Simulation summary

We ran DD-PBE0 on HSE06 geometries on B on Ga's site next to interstitial Be in wurtzite GaN (P63mc) (charge +1, spin 1/2, about Cs symmetry, nucleus: Ga with 4 N at 1.91 to 2.11 Å and 1 Be at 2.54 Å, 3.45 Å from the atom with the most spin, mean of 2 alike) (remark: this charge is never the stable one) and found that its ⁶⁹Ga quadrupolar coupling constant CQ is 40.7 MHz and its Voronoi spin population of the atom is 0.007 electrons.